{"compound": "C15 CaAl2", "method": "phonons alone in r2SCAN, at 300 K", "electron mean free path λ at 300 K (r2SCAN) [nm]": 12.0}
{"compound": "Sc4ZrN4", "space_group": "C2/m, #12", "method": "phonons alone in r2SCAN, at 300 K", "electron mean free path λ at 300 K (r2SCAN) [nm]": 11.2}
{"compound": "La2Ni4CuB4", "space_group": "C2/m, #12", "method": "phonons alone in r2SCAN, at 300 K", "electron mean free path λ at 300 K (r2SCAN) [nm]": 3.3}
{"compound": "Hf3CAs", "space_group": "Cmcm, #63", "method": "phonons alone in r2SCAN, at 300 K", "electron mean free path λ at 300 K (r2SCAN) [nm]": 6.7}
{"compound": "ThRe2Si2", "space_group": "Imma, #74", "method": "phonons alone in r2SCAN, at 300 K", "electron mean free path λ at 300 K (r2SCAN) [nm]": 5.4}
{"compound": "ZrTa2C3", "space_group": "P-3m1, #164", "method": "phonons alone in r2SCAN, at 300 K", "electron mean free path λ at 300 K (r2SCAN) [nm]": 5.3}
{"compound": "LaTc2Si2", "space_group": "Imma, #74", "method": "phonons alone in r2SCAN, at 300 K", "electron mean free path λ at 300 K (r2SCAN) [nm]": 6.6}
{"compound": "Zr2TcRu", "space_group": "Fm-3m, #225", "method": "phonons alone in r2SCAN, at 300 K", "electron mean free path λ at 300 K (r2SCAN) [nm]": 25.3}